Simulation summary

Q: What does r2SCAN give for an In atom (bonded to 5 O; to 6 O without the defect; 2.45 Å from the defect) at an O vacancy with one H 2.2 Å away (charge -1; as H on metal; the missing O was bonded to 1 In, 1 Ga and 2 Zn; the metals nearest to the vacant site are Zn at 1.4 Å, Ga at 1.5 Å, Zn at 2.0 Å, In at 2.4 Å and Zn at 3.4 Å) in In-Ga-Zn oxide (amorphous, 4:2:3 metal atomic ratio) (remark: not checked against measurements; a learned potential made the glass; it may ionize in a larger cell; metals trap two of the electrons, and in HSE06 such forms are almost never as stable as charge +1; without the cell's charged background, about 0.2 eV higher per unit of positive charge; with the core hole its sign may differ)?
A: The In 1s binding energy shift in the initial-state approximation, relative to the In mean in the pristine film is 0.07 eV and the ΔEB(In 1s, initial state) with respect to the same site in the defect-free cell is 0.15 eV.

Q: What does r2SCAN give for an In atom (neighbours O at 2.13, 2.13, 2.16, 2.19, 2.23 and 2.24 Å; nearest metal Zn at 2.95 Å) in In-Ga-Zn oxide (amorphous, 5:1:6 metal atomic ratio) (defect-free, melt-quenched sample 6) (remark: not checked against measurements; a learned potential made the glass)?
A: The In 1s binding energy shift in the initial-state approximation, relative to the In mean in the pristine film is -0.39 eV.

Q: What does r2SCAN give for an In atom (bonded to 6 O; 2.71 Å from the defect) at interstitial H (charge +1; as a hydroxyl; nearest metals Ga at 2.4 Å, In at 2.6 Å, In at 2.7 Å, In at 2.9 Å and Ga at 3.1 Å) in indium gallium oxide (amorphous, 1 In per 2 Ga) (remark: not checked against measurements; a learned potential made the glass; without the cell's charged background, about 0.2 eV higher per unit of positive charge; with the core hole its sign may differ)?
A: The In 1s binding energy shift in the initial-state approximation, relative to the In mean in the pristine film is 0.21 eV and the ΔEB(In 1s, initial state) with respect to the same site in the defect-free cell is -0.06 eV.

Q: What does r2SCAN give for an In atom (bonded to 6 O; to 5 O without the defect; 2.61 Å from the defect) at interstitial H (charge -1; as a hydroxyl; nearest metals In at 2.6 Å, In at 2.8 Å, In at 2.8 Å, In at 2.8 Å and In at 3.2 Å) in indium zinc oxide (amorphous, 2 In per 1 Zn) (remark: not checked against measurements; a learned potential made the glass; it may ionize in a larger cell; metals trap two of the electrons, and in HSE06 such forms are almost never as stable as charge +1; includes a lasting rearrangement of the glass; without the cell's charged background, about 0.2 eV higher per unit of positive charge; with the core hole its sign may differ)?
A: The In 1s binding energy shift in the initial-state approximation, relative to the In mean in the pristine film is 0.14 eV and the ΔEB(In 1s, initial state) with respect to the same site in the defect-free cell is -0.36 eV.

Task: estimate the r2SCAN result for an In atom (bonded to 5 O; 3.81 Å from the defect) at interstitial H (charge -1; as a hydroxyl; nearest metals Ga at 2.3 Å, Ga at 2.3 Å, Zn at 2.8 Å, Zn at 3.0 Å and In at 3.0 Å) in In-Ga-Zn oxide (amorphous, 1:2:1 metal atomic ratio) (remark: not checked against measurements; a learned potential made the glass; metals trap two of the electrons, and in HSE06 such forms are almost never as stable as charge +1; includes a lasting rearrangement of the glass; without the cell's charged background, about 0.2 eV higher per unit of positive charge; with the core hole its sign may differ).
Answer: In 1s binding energy shift in the initial-state approximation, relative to the In mean in the pristine film -0.06 eV and ΔEB(In 1s, initial state) with respect to the same site in the defect-free cell -0.29 eV

Q: What does r2SCAN give for an In atom (bonded to 5 O; 3.68 Å from the defect) at an O vacancy (charge +2; the missing O was bonded to 2 In and 2 Zn; nearest metals Zn at 2.3 Å, In at 2.3 Å, In at 2.3 Å, Zn at 2.8 Å and Zn at 3.2 Å) in In-Ga-Zn oxide (amorphous, 1:1:2 metal atomic ratio) (remark: not checked against measurements; a learned potential made the glass; without the cell's charged background, about 0.2 eV higher per unit of positive charge; with the core hole its sign may differ)?
A: The In 1s binding energy shift in the initial-state approximation, relative to the In mean in the pristine film is 0.02 eV and the ΔEB(In 1s, initial state) with respect to the same site in the defect-free cell is 0.12 eV.

Q: What does r2SCAN give for an In atom (bonded to 5 O; 3.80 Å from the defect) at two interstitial H from a split H2 (charge 0; as one H on metal and a hydroxyl; the metals nearest to either H are Zn at 1.7 Å, Zn at 2.0 Å, In at 2.5 Å, In at 2.6 Å and In at 2.6 Å) in amorphous In-Ga-Zn oxide (In:Ga:Zn = 5:1:3) (remark: not checked against measurements; a learned potential made the glass; with the core hole its sign may differ)?
A: The In 1s binding energy shift in the initial-state approximation, relative to the In mean in the pristine film is 0.09 eV and the ΔEB(In 1s, initial state) with respect to the same site in the defect-free cell is -0.07 eV.

Task: estimate the r2SCAN result for an In atom (bonded to 5 O and 1 H; to 5 O without the defect; 2.10 Å from the defect) at interstitial H (charge -1; as H on metal; nearest metals Ga at 1.8 Å, In at 2.1 Å, Ga at 2.5 Å, Zn at 2.6 Å and Ga at 2.6 Å) in In-Ga-Zn oxide (amorphous, 1:3:2 metal atomic ratio) (remark: not checked against measurements; a learned potential made the glass; usually not the lowest form at this charge; without the cell's charged background, about 0.2 eV higher per unit of positive charge; with the core hole its sign may differ).
Answer: In 1s binding energy shift in the initial-state approximation, relative to the In mean in the pristine film -0.42 eV and ΔEB(In 1s, initial state) with respect to the same site in the defect-free cell -0.33 eV

Task: estimate the r2SCAN result for an In atom (bonded to 5 O; 3.69 Å from the defect) at interstitial H (charge -1; as H on metal; nearest metals Zn at 1.9 Å, Ga at 2.0 Å, In at 2.1 Å, In at 3.1 Å and In at 3.1 Å) in In-Ga-Zn oxide (amorphous, 10:1:1 metal atomic ratio) (remark: not checked against measurements; a learned potential made the glass; usually not the lowest form at this charge; without the cell's charged background, about 0.2 eV higher per unit of positive charge; with the core hole its sign may differ).
Answer: In 1s binding energy shift in the initial-state approximation, relative to the In mean in the pristine film -0.11 eV and ΔEB(In 1s, initial state) with respect to the same site in the defect-free cell -0.04 eV

Q: What does r2SCAN give for an In atom (bonded to 6 O; 3.16 Å from the defect) at interstitial H (charge -1; as H on metal; nearest metals In at 1.8 Å, In at 2.3 Å, Ga at 2.5 Å, In at 3.2 Å and Ga at 3.5 Å) in indium gallium oxide (amorphous, 2 In per 1 Ga) (remark: not checked against measurements; a learned potential made the glass; usually not the lowest form at this charge; without the cell's charged background, about 0.2 eV higher per unit of positive charge; with the core hole its sign may differ)?
A: The In 1s binding energy shift in the initial-state approximation, relative to the In mean in the pristine film is -0.24 eV and the ΔEB(In 1s, initial state) with respect to the same site in the defect-free cell is -0.08 eV.

Q: What does r2SCAN give for an In atom (bonded to 5 O; 2.70 Å from the defect) at interstitial H (charge -1; as a hydroxyl; nearest metals Ga at 2.4 Å, In at 2.7 Å, In at 2.8 Å, Ga at 3.0 Å and Ga at 3.1 Å) in indium gallium oxide (amorphous, 1 In per 1 Ga) (remark: not checked against measurements; a learned potential made the glass; it may ionize in a larger cell; metals trap two of the electrons, and in HSE06 such forms are almost never as stable as charge +1; without the cell's charged background, about 0.2 eV higher per unit of positive charge; with the core hole its sign may differ)?
A: The In 1s binding energy shift in the initial-state approximation, relative to the In mean in the pristine film is 0.36 eV and the ΔEB(In 1s, initial state) with respect to the same site in the defect-free cell is 0.28 eV.

Task: estimate the r2SCAN result for an In atom (bonded to 6 O; 2.91 Å from the defect) (the lower in shift of 2 such) at interstitial H (charge +1; as a hydroxyl; nearest metals Ga at 2.4 Å, In at 2.6 Å, Ga at 2.6 Å, In at 2.9 Å and In at 2.9 Å) in In-Ga-Zn oxide (amorphous, 3:1:1 metal atomic ratio) (remark: not checked against measurements; a learned potential made the glass; without the cell's charged background, about 0.2 eV higher per unit of positive charge; with the core hole its sign may differ).
Answer: In 1s binding energy shift in the initial-state approximation, relative to the In mean in the pristine film -0.05 eV and ΔEB(In 1s, initial state) with respect to the same site in the defect-free cell 0.16 eV

Q: What does r2SCAN give for an In atom (bonded to 6 O; 3.33 Å from the defect) at interstitial H (charge -1; as H on metal; nearest metals In at 1.8 Å, In at 1.9 Å, In at 2.9 Å, In at 3.2 Å and In at 3.3 Å) in indium gallium oxide (amorphous, 3 In per 1 Ga) (remark: not checked against measurements; a learned potential made the glass; usually not the lowest form at this charge; without the cell's charged background, about 0.2 eV higher per unit of positive charge; with the core hole its sign may differ)?
A: The In 1s binding energy shift in the initial-state approximation, relative to the In mean in the pristine film is -0.39 eV and the ΔEB(In 1s, initial state) with respect to the same site in the defect-free cell is 0.02 eV.

Q: What does r2SCAN give for an In atom (bonded to 5 O; 3.65 Å from the defect) at an O vacancy holding one H (charge +1; as H on metal; the missing O was bonded to 2 In and 2 Zn; nearest metals Zn at 2.0 Å, In at 2.1 Å, Zn at 2.1 Å, In at 2.5 Å and Zn at 2.9 Å) in indium zinc oxide (amorphous, 1 In per 2 Zn) (remark: not checked against measurements; a learned potential made the glass; without the cell's charged background, about 0.2 eV higher per unit of positive charge; with the core hole its sign may differ)?
A: The In 1s binding energy shift in the initial-state approximation, relative to the In mean in the pristine film is -0.03 eV and the ΔEB(In 1s, initial state) with respect to the same site in the defect-free cell is -0.09 eV.

Q: What does r2SCAN give for an In atom (bonded to 6 O; to 5 O without the defect; 3.77 Å from the defect) at an O vacancy with one H 4.2 Å away (charge -1; as H on metal; the missing O was bonded to 2 In, 1 Ga and 1 Zn; the metals nearest to the vacant site are In at 1.6 Å, In at 2.0 Å, Zn at 2.2 Å, Ga at 3.3 Å and Ga at 3.4 Å) in am-InGaZnO4 (remark: not checked against measurements; a learned potential made the glass; metals trap two of the electrons, and in HSE06 such forms are almost never as stable as charge +1; without the cell's charged background, about 0.2 eV higher per unit of positive charge; with the core hole its sign may differ)?
A: The In 1s binding energy shift in the initial-state approximation, relative to the In mean in the pristine film is 0.05 eV and the ΔEB(In 1s, initial state) with respect to the same site in the defect-free cell is 0.09 eV.

Q: What does r2SCAN give for an In atom (bonded to 5 O; to 6 O without the defect; 3.80 Å from the defect) at interstitial H (charge -1; as a hydroxyl; nearest metals In at 2.4 Å, Ga at 2.5 Å, In at 2.8 Å, In at 2.8 Å and In at 3.2 Å) in amorphous In-Ga-Zn oxide (In:Ga:Zn = 2:1:1) (remark: not checked against measurements; a learned potential made the glass; it may ionize in a larger cell; metals trap two of the electrons, and in HSE06 such forms are almost never as stable as charge +1; includes a lasting rearrangement of the glass; without the cell's charged background, about 0.2 eV higher per unit of positive charge; with the core hole its sign may differ)?
A: The In 1s binding energy shift in the initial-state approximation, relative to the In mean in the pristine film is 0.10 eV and the ΔEB(In 1s, initial state) with respect to the same site in the defect-free cell is -0.14 eV.